r²SCAN shifted to the HSE06 gap predicts that monoclinic Cu1 La2 O1 P2 (C2/m, No. 12) has an optical absorption edge at 10 μm⁻¹ (direct transitions only) of 1.68 eV. r²SCAN+U shifted to the HSE06 gap predicts that monoclinic Cs1 Mn3 O6 (C2, No. 5) has an optical absorption edge at 10 μm⁻¹ (direct transitions only) of 4.36 eV. r²SCAN shifted to the HSE06 gap gives monoclinic O8 Ru3 Sr2 (C2/m, No. 12) an optical absorption edge at 10 μm⁻¹ (direct transitions only) of 2.69 eV and a 589 nm absorption coefficient due to k-conserving transitions of 6.0 per μm. r²SCAN shifted to the HSE06 gap with spin–orbit coupling predicts that monoclinic Bi1 In1 Te3 (P2_1/m, No. 11) has an optical absorption edge at 10 μm⁻¹ (direct transitions only) of 1.24 eV. r²SCAN+rVV10 shifted to the HSE06 gap gives orthorhombic Br1 Co1 S1 (Pmmn, No. 59) an optical absorption edge at 10 μm⁻¹ (direct transitions only) of 1.64 eV and a 589 nm absorption coefficient due to k-conserving transitions of 47 per μm. r²SCAN shifted to the HSE06 gap gives triclinic Ca2 F8 Hg1 Li1 (P-1, No. 2) an optical absorption edge at 10 μm⁻¹ (direct transitions only) of 2.35 eV. r²SCAN+rVV10 shifted to the HSE06 gap predicts that monoclinic Bi1 K3 Np2 Se6 (C2/m, No. 12) has an optical absorption edge at 10 μm⁻¹ (direct transitions only) of 2.89 eV. r²SCAN+rVV10 shifted to the HSE06 gap predicts that C36H28N2NiO2 (P-1) has an optical absorption edge at 10 μm⁻¹ (direct transitions only) of 3.49 eV. r²SCAN+rVV10 shifted to the HSE06 gap gives orthorhombic Cu1 Fr1 O1 (Cmcm, No. 63) an optical absorption edge at 10 μm⁻¹ (direct transitions only) of 3.53 eV, a 589 nm absorption coefficient due to k-conserving transitions of 3.8 per μm and an ideal PCE at 0.5 μm absorber thickness (direct transitions only) of 23.3 %. r²SCAN+rVV10 shifted to the HSE06 gap gives monoclinic F3 Np1 O1 (C2/m, No. 12) an optical absorption edge at 10 μm⁻¹ (direct transitions only) of 6.02 eV. r²SCAN+rVV10 shifted to the HSE06 gap predicts that NaTl2F3 (Immm) has an optical absorption edge at 10 μm⁻¹ (direct transitions only) of 3.29 eV. r²SCAN+U+rVV10 shifted to the HSE06 gap gives triclinic F4 Mo1 N2 (P-1, No. 2) an optical absorption edge at 10 μm⁻¹ (direct transitions only) of 5.34 eV.